Calculated properties

Q: What does GFN1-xTB (tight binding) give for Co2NiSi6 (Fmmm)?
A: The atomic volume is 14.0 Å3/atom.

Q: What does DFT (PBEsol) give for orthorhombic Ag2SO4 (-1% biaxial strain in the (100) plane)?
A: The electron band mass is 0.48 m_0.

Task: estimate the hybrid DFT (HSE06) result for ordered Si0.375Ge0.625 (Pmm2) (-1.5% biaxial strain in the (100) plane).
Answer: calculated bandgap 0.88 eV

Q: What does PET-OMAD-S (machine-learned potential) give for CsCl-type KCl?
A: The formation energy per atom is -1.93 eV atom⁻¹.
When KCl (Fm-3m) is measured, the formation enthalpy is -436 kJ/mol (standard enthalpy).